HSEsol gives a (11-20)-oriented rhombohedral MgHgZn2S4 surface [R3m, #160] (5.9 Å thick layer) a calculated energy gap of 3.10 eV.
HSE06 predicts that orthorhombic Ba5Sb4 [Cmce, #64] has a calculated energy gap of 0.81 eV.
HISS predicts that a (010)-oriented monoclinic HfNb3C2N2 surface [Cm, #8] (4.6 Å thick layer) has a calculated energy gap of 0.00 eV.
HSE06 predicts that orthorhombic Rh6SnPb [Cmmm, #65] has a calculated energy gap of 0.00 eV.
SOGGA11 gives Hg4MgSe4Te [Imm2] a calculated energy gap of 0.42 eV.
HSE06 gives a (110)-oriented slab of Pd8In (thickness ≈ 12 Å, indexed as {100} in the underlying cubic cell) a calculated energy gap of 0.00 eV.
HSE06 predicts that a (0001)-oriented rhombohedral Y2Se3 surface [R-3c, #167] (9.6 Å thick layer) has a calculated energy gap of 3.01 eV.
HSE06 gives a (010)-oriented monoclinic BeHg4Te5 surface [Cm, #8] (4.5 Å thick layer) a calculated energy gap of 2.19 eV.